Simulation summary

r²SCAN+rVV10 run on amorphous Si36N22C28H54 (SiCN:H, [H] = 39 at.%), reaction Si-H + H2O → Si-OH + H2 of one molecule with one Si-H bond, H bound to 1 Si is displaced from Si with 1 H and 3 C ligands, at a single representative 1.49 Å bond (remark: the glass is a bond-switching model) finished: zero-point correction to the energy of the molecule beside the bond before it reacts (relative to the free gas and the empty glass) = 0.07 eV, zero-point correction to the transition-state energy (relative to the free gas and the empty glass) = -0.04 eV, zero-point correction to the reaction energy (from the free gas and the empty glass, with the by-product removed to the gas) = -0.15 eV